Computed values

Crystal, Symmetry, Case, Method, Remark, Result, measured
MnSeO3, P-31m, -, r2SCAN+U, -, E_f -1.41 eV/atom, "MnSeO3 (amorphous): formation enthalpy = -165.9 kcal/mol (298 K, solution calorimetry)"
La2O2Te, I4/mmm, -, DFT-r2SCAN, -, calculated density 6.47 g/cm^3; decomposition energy (negative if stable) -219 meV per atom; atomisation energy per atom 6.47 eV/atom, -
NaBaPO4, P3m1, -, DFT-PBE, -, E_f -2.61 eV/atom, -
YBe2F7, Imma, -, DFT-PBE, -, calculated density 1.49 g/cm^3; decomposition energy (negative if stable) 64 meV per atom; atomisation energy per atom 5.51 eV/atom, -
RbBiCo2O6, Cmcm, no spin, r2SCAN+rVV10, -, shear modulus of elasticity 30.1 GPa; elastic modulus 78.3 GPa, -
LuCuW2O8, P-1, temperature: 1200, "PET-MAD corrected by r2SCAN, by classical dynamics", -, mean linear thermal expansion coefficient from 300 to 1200 K by molecular dynamics with a DFT-corrected potential 6.2 ppm/°C, -
K3V(O2)4, I-42m, -, DFT-r2SCAN, the crystal is unstable, energy cost of O2 loss -1.35 eV per molecule, -
CsFe2O4, I-4, -, DFT-r2SCAN, -, calculated density 3.84 g/cm^3; decomposition energy (negative if stable) 70 meV per atom; atomisation energy per atom 4.64 eV/atom, -
CaFe2O5, Pmmn, -, DFT-r2SCAN, -, calculated density 3.93 g/cm^3; decomposition energy (negative if stable) 84 meV per atom; atomisation energy per atom 5.07 eV/atom, -
CdGeO3 ilmenite, -, -, DFT-HSE06, -, theoretical band-gap energy 3.36 eV, -
CrB3O6, P63/mmc, -, DFT-r2SCAN, -, E_f -2.46 eV/atom, -
NaBC5, Pm, -, DFT-r2SCAN, -, shear modulus of elasticity 78 GPa; elastic modulus 194 GPa, -
NbRh, P4/mmm, -, DFT-r2SCAN, -, net magnetic moment μ 0.00 μB/atom, -
ordered Mg0.75Cd0.25S, Cmmm, -, r2SCAN+rVV10, -, E_f -1.44 eV/atom, -
SrAg6O8, Fm-3m, -, DFT-r2SCAN, -, atomic volume 16.7 A^3/atom, -
Cs8Cu7Br16, Immm, -, DFT-r2SCAN, -, E_f -1.23 eV/atom, -
LiCrCl3, Cc, -, r2SCAN+rVV10, -, min(E_non-FM) − EFM 6.9 meV per magnetic atom, -
K2Be2MnS4, I222, -, DFT-r2SCAN, -, net magnetic moment μ 0.00 μB/atom, -
Hf(HPO3)2, P-3m1, -, DFT-HSE06, -, theoretical band-gap energy 6.71 eV, -
FeAl2O4, Fd-3m, -, DFT-r2SCAN, -, maximum on-site magnetic moment 3.24 μ_B; magnetization 0.00 T; min(E_non-FM) − EFM -25 meV per magnetic atom, -
LiMnMoF6, P-31c, -, DFT-r2SCAN, -, theoretical minimum direct band gap 3.37 eV, -
(S4)(PF6)2, P-1, -, "r2SCAN, on the structure from r2SCAN+D4, of the electrons alone", -, r2SCAN refractive index 1.606; r2SCAN birefringence 0.239, -
Ba3SrTa2O9, P321, -, DFT-r2SCAN, -, E_f -3.20 eV/atom, -
Pb2CoTeO6, C2/m, -, DFT-r2SCAN, -, net magnetic moment μ 0.00 μB/atom, -
TcMnGa2, Fm-3m, -, DFT-r2SCAN, -, calculated density 8.69 g/cm^3; decomposition energy (negative if stable) 66 meV per atom; atomisation energy per atom 3.97 eV/atom; total density of states (TDOS) at EF 0.31 per eV per atom, -
CsMnAuSe2, Cmme, -, DFT-HSE06, -, theoretical minimum direct band gap 2.52 eV, -
Rb2TeBr2F4, I4/mmm, -, r2SCAN+rVV10, -, E_f -2.14 eV/atom, -
Cs2Cu2As2Se5, C2, -, "the learned potential PET-MAD, at its own relaxed structure and not DFT's", -, "equilibrium volume predicted by a machine-learned interatomic potential 34.96 A^3/atom; MLIP formation energy (MLIP-relaxed structures) -0.500 eV/atom; ML-potential decomposition energy (negative if stable, all structures relaxed with the same potential) 114 meV per atom", -
I, I4/mmm, -, r2SCAN+D3, -, E_f 0.13 eV/atom, -
Fe2(O2)(P2O7), P-1, -, r2SCAN+U, -, atomic volume 14.7 A^3/atom, -
ordered Ga0.5Al0.5P, R3m, -, r2SCANh, -, E_f -0.65 eV/atom, -
CaAgSn, Pnma, -, DFT-r2SCAN, -, net magnetic moment μ 0.00 μB/atom, -